Task: estimate the rev-vdW-DF2 on r2SCAN+rVV10 geometries result for one HCl molecule in low-density a-SiO2 (remark: not checked against measurements; the glass is a bond-switching model).
Answer: solution energy at the lowest site (from the free gas, negative if bound, median over 5 cells) -0.37 eV

Task: estimate the PBE0-D3(BJ) on r2SCAN+rVV10 geometries result for one Ar atom in a-SiBCN containing 8 at.% H (Si28B24N54C8H10 cell) (remark: not checked against measurements; the glass is a bond-switching model; in some cells counted from a lower form of the glass).
Answer: solution energy at the lowest site (from the free gas, negative if bound, median over 5 cells) -0.26 eV

Task: estimate the PBE0-D3(BJ) on r2SCAN+rVV10 geometries result for one H2 molecule in P2O5-SiO2 glass with an atomic ratio Si:P of 8:1 (model composition Si32P4O74) (remark: not checked against measurements; the glass is a bond-switching model).
Answer: solution energy at the lowest site (from the free gas, negative if bound, median over 5 cells) -0.15 eV

Task: estimate the r2SCAN+rVV10 result for one H2 molecule in fluorosilicate glass (SiOF) with 7% F (modelled as Si36F8O68) (remark: not checked against measurements; the glass is a bond-switching model).
Answer: solution energy at the lowest site (from the free gas, negative if bound, median over 5 cells) -0.12 eV and solution energy at the lowest site with zero-point energy (from the free gas, negative if bound, median over 5 cells) -0.07 eV

Task: estimate the PBE0-D3(BJ) on r2SCAN+rVV10 geometries result for one Kr atom in amorphous Si4O5N2 (remark: not checked against measurements; a learned potential made the glass).
Answer: solution energy at the lowest site (from the free gas, negative if bound, median over 5 cells) 0.04 eV

Task: estimate the r2SCAN+rVV10 result for one Xe atom in amorphous sp²-BN (remark: not checked against measurements; the glass is a bond-switching model).
Answer: solution energy at the lowest site (from the free gas, negative if bound, median over 5 cells) -0.14 eV and solution energy at the lowest site with zero-point energy (from the free gas, negative if bound, median over 5 cells) -0.13 eV

Task: estimate the r2SCAN on r2SCAN+rVV10 geometries result for one HCl molecule in porous OSG (SiCOH) with CH3/Si = 2/3 (Si27C18O45H54 cell) (remark: not checked against measurements; the glass is a bond-switching model).
Answer: solution energy at the lowest site (from the free gas, negative if bound, median over 5 cells) -0.27 eV

Q: What does r2SCAN on r2SCAN+rVV10 geometries give for one HCl molecule in amorphous SiC:H with a hydrogen content of 42 at.% (simulation cell Si40C44H60) (remark: not checked against measurements; the glass is a bond-switching model; for the intact gas, which may also react with the glass)?
A: The solution energy at the lowest site (from the free gas, negative if bound, median over 5 cells) is 0.13 eV.

Task: estimate the r2SCAN+rVV10 result for one Ar atom in Si44N62H26 model of a-SiN:H with 20% hydrogen content (remark: not checked against measurements; the glass is a bond-switching model).
Answer: solution energy at the lowest site (from the free gas, negative if bound, median over 5 cells) 0.22 eV and solution energy at the lowest site with zero-point energy (from the free gas, negative if bound, median over 5 cells) 0.24 eV

Q: What does r2SCAN on r2SCAN+rVV10 geometries give for one Ar atom in amorphous SiO2 with one OH group per six Si atoms (Si36O75H6 model) (remark: not checked against measurements; the glass is a bond-switching model)?
A: The solution energy at the lowest site (from the free gas, negative if bound, median over 5 cells) is -0.07 eV.